Simulation summary

## tungsten mononitride [P63mc, hexagonal], -2.4% biaxial strain in the (0001) plane
PBEsol results
D(E) averaged from about 0.2 eV below to about 0.2 eV above EF: 0.615 states/eV per atom
average vF: 4.287 10⁵ m/s
strain energy per atom: 20.95 meV/atom
mean in-plane stress σ∥ (positive = tensile): -12.50 GPa

## MgSnAs2 [R3m], +1.5% uniaxial strain along [0001]
LDA results
remark: doubtful
D(E) averaged from about 0.2 eV below to about 0.2 eV above EF: 0.109 states/eV per atom